With MACE-MPA-0 (machine-learned potential), we obtain for Rh5NiAl4 (P4/mmm) (remark: without LO-TO splitting) a highest zone-center phonon frequency of 358 cm-1. Calculations on Ti4MoCo3 (P4/mmm) with PET-OMat-S (machine-learned potential) yield a shear modulus (Hill average) of 52.46 GPa, a Young's modulus (Hill average) of 141.9 GPa, an elastic constant C11 of 235.4 GPa, an elastic constant C12 of 154.1 GPa, an elastic constant C13 of 107.4 GPa and an elastic constant C33 of 244.1 GPa. With DFT-r2SCAN, we obtain for the (010) surface of LiMnF4 (P21/c) (7.0 Å film) an electron affinity of 5.78 eV. With r2SCAN+D3(BJ)-ATM, we obtain for As_N in Al2NP (Pmc21) (1 in 16) a substitution energy of 2.39 eV. Calculations on Si_P (site 1 of 3) in In7N2P3As2 (P1) (1 in 6) with DFT-HSE06 yield a calculated gap between filled and empty levels of 0.000 eV. Calculations on the YNb2Ru3 (110) surface (P4/mmm) (6.7 Å film) with HSE12 yield a work function of 4.14 eV. With DFT (LDA), we obtain for the YRhBi2 (100) surface (P4/nmm) (4.5 Å film) a density of states within about 0.2 eV of the Fermi level of 0.349 states/eV per atom. With MACE-MPA-0 (machine-learned potential), we obtain for Ni2GeSi (Pmc21) a shear modulus (Hill average) of 66.93 GPa, a Young's modulus (Hill average) of 174.5 GPa, a Poisson's ratio (Hill average) of 0.303, a longitudinal speed of sound in a polycrystal of 5.806 km/s, a transverse speed of sound in a polycrystal of 3.084 km/s and an elastic Debye temperature of 437.9 K. With TPSSh, we obtain for LuScB2O6 (R-3) a calculated band gap of 5.85 eV. Calculations on YbCoIn5 (P4/mmm) with DFT-HSE06 (remark: doubtful) yield a density of states within about 0.4 eV of the Fermi level of 0.365 states/eV per atom. Calculations on neutral v_Sr in Sr2PtNiO6 (R-3) (40-atom cell, from the pure elements) with DFT-PBEsol yield a formation energy of 7.90 eV. Calculations on the HfZrAg (100) surface (I4mm) (8.0 Å film) with DFT-PBEsol yield a work function of 3.50 eV. Calculations on the (100) surface of La2Cr2CSi2 (I4/mmm) (6.0 Å film) with DFT-HSE06 yield a net magnetic moment of 0.98 μB/atom. Calculations on the MgHgTe2 (100) surface (Pmn21) (6.9 Å film) with DFT-HSE06 yield an ionization energy of 5.74 eV. With DFT-r2SCAN, we obtain for the (110) surface of Fe3PtNi2 (P4/mmm) (5.5 Å film) (remark: doubtful) a spin polarisation near the Fermi level of -59.20 %. With DFT-HSE06, we obtain for the Mg3PtPd2 (110) surface (P4/mmm) (12.7 Å film) a work function of 4.00 eV. With DFT-HSE06, we obtain for neutral v_Te (next to 3 Ge) in Ge2Bi2S2Te3 (R3m) (36-atom cell) a calculated widest gap near the Fermi level of 0.513 eV and a calculated gap between filled and empty levels of 0.054 eV. Calculations on Nb substituting for Mo (site 1 of 3) in Mo2STe3 (P-6m2) (1 in 12) with BEEF-vdW yield a calculated gap between filled and empty levels of 0.000 eV. With DFT-r2SCAN, we obtain for Br_Cl in Tl2TiFCl4 (P4/mmm) (1 in 16) a net spin moment of the cell of 4 μB and a largest spin moment on one atom of 0.741 μB. Calculations on the CaMg2Cu2 (100) surface (I4/mmm) (6.2 Å film) with DFT-PBEsol yield a density of states within about 0.2 eV of the Fermi level of 0.458 states/eV per atom. Calculations on Zr2SSe3 (Pmn21) with rVV10 yield a mean electron effective mass of 0.59 m_e. Calculations on Cu2ZrS3 (P21/m) with BEEF-vdW (remark: doubtful) yield a hole mass (harmonic mean over directions) of 1.093 m_e. Calculations on a 2D slab of YGaI4 (C2/m) (3 layers) with r2SCAN+rVV10 yield a hole mass (harmonic mean over directions) of 0.491 m_e. Calculations on Ir_Ta in Ta2PdS6 (C2/m) (1 in 6) with vdW-DF2 yield a substitution energy of 3.65 eV.